bare anatase TiO2(101), ordered monolayer of the phosphonic acid C10H6F17O3P (R-PO(OH)2 → RPO3H* + H*, R = 1H,1H,2H,2H-perfluorodecyl, H* on a surface anion), 2.58 molecules per nm², 1 per cell
functional: r²SCAN+rVV10 on rev-vdW-DF2 geometries
remark: this kind of calculation missed its lab check; such changes were mostly too negative
change in work function on coating (the step in the vacuum level, with no band bending): 0.04 eV

bare Cu2O(111), ordered monolayer of the alcohol C12H26O (R-OH → RO* + H*, R = dodecyl, H* on a surface anion), 3.23 molecules per nm², 1 per cell
functional: optB88-vdW on rev-vdW-DF2 geometries
remark: this kind of calculation missed its lab check; such changes were mostly too negative; a non-stoichiometric surface may be more stable; protons moved, so the layer isn't quite the equation's product; includes a rearrangement of the surface
change in work function on coating (the step in the vacuum level, with no band bending): -1.95 eV

bare Cu(100), ordered monolayer of the phosphonic acid C8H19O3P (R-PO(OH)2 → RPO3* + H2, R = octyl), 5.26 molecules per nm², 2 per cell
functional: rev-vdW-DF2
remark: this kind of calculation missed its lab check; such changes were mostly too negative
change in work function on coating: 0.32 eV

bare (001)-oriented monoclinic WO3 surface, ordered monolayer of the sulfonic acid C10H5F17O3S (R-SO3H → RSO3* + H*, R = 1H,1H,2H,2H-perfluorodecyl, H* on a surface anion), 3.69 molecules per square nanometre, with 2 in the computational cell
functional: r²SCAN+rVV10 on rev-vdW-DF2 geometries
remark: this kind of calculation missed its lab check; such changes were mostly too negative; protons moved, so the layer isn't quite the equation's product
change in work function on coating (the step in the vacuum level, with no band bending): 0.16 eV

α-quartz SiO2(0001) slab with a geminal hydroxyl coverage of 9.7 OH/nm², ordered monolayer of the aminosilane C16H21NSi (O-H* + R-SiMe2(NMe2) → O-SiMe2R* + HNMe2, R = biphenyl-4-yl), 2.44 molecules per square nanometre, with 2 in the computational cell
functional: optB88-vdW on rev-vdW-DF2 geometries
remark: this kind of calculation missed its lab check; such changes were mostly too negative; includes a rearrangement of the surface
change in work function on coating (the step in the vacuum level, with no band bending): -0.47 eV

bare (-111)-oriented monoclinic HfO2 surface, ordered monolayer of the alcohol C8H18O (R-OH → RO* + H*, R = octyl, H* on a surface anion), 4.58 molecules per square nanometre, with 2 in the computational cell
functional: optB88-vdW on rev-vdW-DF2 geometries
remark: this kind of calculation missed its lab check; such changes were mostly too negative; protons moved, so the layer isn't quite the equation's product
change in work function on coating (the step in the vacuum level, with no band bending): -1.50 eV

clean α-Al2O3(0001) surface, ordered monolayer of the carboxylic acid C13H23F3O2 (R-COOH → RCOO* + H*, R = 12,12,12-trifluorododecyl, H* on a surface anion), 3.83 molecules per square nanometre, with 3 in the computational cell
functional: BEEF-vdW on rev-vdW-DF2 geometries
remark: this kind of calculation missed its lab check; such changes were mostly too negative; includes a rearrangement of the surface; a surface atom has sunk, which raises the work function, and another form may be as low
change in work function on coating (the step in the vacuum level, with no band bending): 1.78 eV

bare Ru(0001), ordered monolayer of the thiol C8H18S (R-SH → RS* + ½ H2, R = octyl), 4.54 molecules per nm², 2 per cell
functional: rev-vdW-DF2
remark: this kind of calculation missed its lab check; such changes were mostly too negative
change in work function on coating: -1.64 eV